DFT results

- SnMoTe4 (space group P3m1): r2SCAN+rVV10 formation energy from the elements 0.0 eV per atom
- ordered W0.25Mo0.75S2 (space group Imm2): GFN1-xTB (tight binding) (remark: doubtful: it relaxed to a cell whose proportions differ from the given one's by over 8%) incompressibility 56 GPa
- Ti-W-Mo-Al compound Ti2WMoAl12 (space group I4/mmm), under an applied pressure of 9 GPa: GGA-PBEsol a 5.254 Å, c lattice constant 16.46 Å, D_calc 5.112 g/cc, average nearest-neighbour interatomic distance 2.627 Å, d_min(Al–first shell) 2.627 Å, largest Al–ligand distance in the first coordination shell 2.785 Å
- Cs2HgGeBr6 (space group P4/mmm): GGA-PBEsol D_calc 5.061 g/cc, average nearest-neighbour interatomic distance 2.952 Å, a 5.491 Å, c lattice constant 22.17 Å, average distance from the Hg site to its 6 nearest neighbors 2.779 Å
- PbSiP2 (space group R3m): HSE06 hybrid DFT calculated Eg^dir 1.294 eV
- FePtNi2 (space group Pmmm), +1.2% biaxial strain in the (001) plane: DFT-LDA largest Pt–ligand distance in the first coordination shell 2.613 Å, εzz (z normal to the (001) plane) -1.095 %
- tantalum tungsten molybdenum silicide TaWMo2Si8 (space group I-4m2), (001)-plane biaxial strain: +2%: GGA-PBE volume per atom 14 Å^3/atom
- ruthenium nickel silicide RuNiSi4 (space group R-3m): GGA-PBEsol volume per atom 14 Å^3/atom
- barium lead titanium oxide BaPbTi2O6 (space group Amm2): GGA-PBE conduction-band effective mass 0.86 m_e
- zirconium iridium boride ZrIr3B2 (space group P6/mmm): SevenNet-l3i5 (machine-learned potential) formation energy from the elements -0.6 eV per atom
- Cu4BiAs3S4 (space group Pm), (001)-plane biaxial strain: +0.8%: GGA-PBEsol calculated bandgap 0.0 eV
- SnSb2Te4, 2D form, in-plane εxx = εyy = -1.2%: PET-OMAD-S (machine-learned potential) ΔE vs. the undeformed cell 1.513 meV atom⁻¹, average in-plane stress σ2D (+ tensile, − compressive) -0.915 N/m